[PET-OMat-S (machine-learned potential)] LaCo2Sn2B [P4/mmm], on the lattice of LaCo2Ga2B: lowest zone-center optical phonon frequency (negative if imaginary) = 50.57 cm-1
[LDA] CaAg₂Ge [R3̄m, #166]: calculated band gap = 0.00 eV